r2SCAN+rVV10 gives (Ca, Ta)-codoped w-GaN with Ca on 4.17% and Ta on 2.08% of cation sites (zero stress, one Ga45Ca2TaN48 SQS supercell, best unconstrained minimum-energy path found for switching 48 f.u.) a V/N_cation at the transition state of 23.77 Å³, a c/a ratio at the transition state of 1.647 and a calculated energy gap (at the transition state) of 1.94 eV. r2SCAN+rVV10 gives tetragonal (P42/nmc) ZrO2 with Tb on 6.25% of the cation sites and compensating vacancies on 1.56% of the O sites (stress-free, one quasi-random Zr30Tb2O63 cell) (remark: not checked against measurements) a mean high-frequency relative permittivity of 5.05. dielectric-dependent r2SCAN hybrid on r2SCAN geometries predicts that the perfect screw dislocation in ZnSe (space group F-43m) (Burgers vector 1/2⟨110⟩, line along ⟨110⟩, lowest core structure found, dipole array with cores 20 Å apart) (remark: the same calculation in HSE06 missed its lab check) has an energy of the highest occupied state above the bulk valence band maximum, for a bulk band gap of 2.83 eV of 0.13 eV and a lowest unoccupied state above the bulk valence band maximum, for a bulk band gap of 2.83 eV of 2.71 eV. rev-vdW-DF2 predicts that the band of the wag of BH2 bonded to Ge and Si (one mode per cell) at the reacting site after the step B2H6(g) → BH3* + BH3(g) (at the two atoms of one dimer (bare Si and bare Ge)) on H/Si(001)-(2×1) (fully covered apart from the reacting sites) (A_cell = 2.4 nm²) (remark: not checked against measurements; the product may have lower forms) has an infrared intensity per cell for polarization perpendicular to the surface of 0.1 km/mol. PBE0-D3(BJ)//ωB97X-D3(BJ) gives the gas-phase dissociative electron attachment e⁻ + ZnEt(NH2) → Zn(NH2)⁻ + C2H5 (remark: not checked against measurements) a minimum energy thermochemically required for the reaction at 0 K of 1.71 eV. r2SCAN+rVV10 gives a t-ZrO2 (112) slab in vacuum (P42/nmc, 8 cation layers) (HF adsorbed on both surfaces at 3 per 37 Å² each, indexed to lattice parameters 3.6, 3.6 and 5.2 Å) (remark: not checked against measurements; it may have no barrier to the lower form; only metastable) a longitudinal surface stress along the 5.08 Å edge of the surface cell (negative if compressive) of -0.33 N/m, a surface stress σs perpendicular to the 5.08 Å cell vector (negative if compressive) of -0.23 N/m and a magnitude of the surface shear stress along the 5.08 Å cell edge of 0.55 N/m. r2SCAN-D4//ωB97X-D3(BJ) predicts that the gas-phase dissociative ionization e⁻ + PH2(OMe) → PH(OMe) + H⁺ + 2 e⁻ (remark: not checked against measurements) has a minimum energy thermochemically required for the reaction at 0 K of 16.75 eV. PBE0-D3(BJ)//ωB97X-D3(BJ) predicts that the gas-phase dissociative electron attachment e⁻ + tBuCOOH → (CH3)2CC(O)OH⁻ + CH3 (parent molecule: pivalic acid) (remark: not checked against measurements) has a minimum energy thermochemically required for the reaction at 0 K of 1.90 eV.